Simulation summary

PBEsol ΔSCF on r2SCAN+rVV10 geometries predicts that an O atom (in a molecule with no bond to the surface; bonded to C; one of 2 alike) of intact adsorbed CoCp(CO)2 on (101) surface of α-cristobalite SiO2 with a single-silanol density of 4.9 nm⁻² (surface coverage 0.61 nm⁻²) (remark: its lab check passed, but had no case like this) has an O 1s core ionization energy (relative to the vacuum level of the surface with no adsorbate, calibrated using one experimental peak) of 539.44 eV and a ΔBE(O 1s) vs. the substrate peak of 1.50 eV.
r2SCAN predicts that an In atom (bonded to 5 O; to 6 O without the defect; 2.87 Å from the defect) at an O vacancy holding one H (charge -1; as H on metal; the missing O was bonded to 2 In and 1 Ga; nearest metals In at 1.6 Å, In at 2.0 Å, In at 2.9 Å, In at 3.5 Å and Ga at 3.5 Å) in InGaZnO4 in a low-density amorphous state at 5.24 g/cm³ (remark: such values missed their lab check, which had only other elements; a learned potential made the glass; metals trap two of the electrons, and in HSE06 such forms are almost never as stable as charge +1) has a ¹¹⁵In quadrupolar coupling constant C_Q of 405 MHz and an electric field gradient asymmetry parameter of 0.61.
r2SCAN+rVV10 gives the reaction [CH3O3S]* + HfCl4 → Cl* + [CH3O3S]HfCl3* at a full inhibitor layer of methanesulfonic acid (bound by MeSO3H + OH* → CH3SO3* + H2O; 4.2 per nm²), less one molecule per cell, on amorphous HfO2 with 6.7×10¹⁴ OH/cm² (1.19 nm² surface unit cell) (remark: one patch of a glass that a learned potential made; other bonds change too; the reference layer relaxed to a lower form) a Bader partial charge on the reacting O atom in the transition-state structure of -1.42 e and a Bader partial charge on the reacting Cl atom in the transition-state structure of -0.66 e.
RPBE//r2SCAN+rVV10 predicts that the reaction Ge2H6(g) → GeH3* + GeH3* (dissociative adsorption; the two halves go to facing atoms of two dimer rows) at whichever two nearby dimer atoms give the lowest path (bare Si and bare Si) on clean Si(001)-2×1 at an in-plane strain of +3.0% (surface cell area 2.51 nm²) (remark: not checked against measurements) has an E_ads of the unreacted molecule (negative = bound) of 0.07 eV and a reaction energy at the most stable site found, from separated reactants to product of -1.80 eV.
RPBE ΔSCF on r2SCAN+rVV10 geometries gives a surface Ru atom (bonded to 2 H and 9 Ru, and to F of the adsorbate; level with the adsorbate-free surface's top heavy atom; one of 3 alike) beside reacted F2 (split into HF (with H from the slab, with no bond to the surface) and F (on Ru)) on Ru(0001) with 1 ML of H in fcc sites (surface coverage 0.99 nm⁻²) (remark: its lab check passed, but had no case like this; other products may be lower) a Ru 3d5/2 binding energy (referenced to the Fermi level, calibrated to one measured line) of 279.88 eV and a ΔBE(Ru 3d5/2) vs. the substrate peak of -0.12 eV.